Simulation summary

Q: What does r2SCAN+rVV10 give for restructured pre-fluorinated w-ZnO(10-10) carrying F, after O-to-F exchange of 4.5 O nm⁻² at 2 F per O removed (lateral cell area of 1.34 nm²) (remark: a rebuilt layer, which a real surface needn't reach; from a provisional projection)?
A: The ICOHP_avg(F–Zn) for introduced F bound to 3 Zn (the highest of them more than 0.6 Å above that F) is -1.10 eV and the mean ICOBI per F–Zn bond for added F coordinated to 3 Zn and lying more than 0.6 Å below at least one of them is 0.12.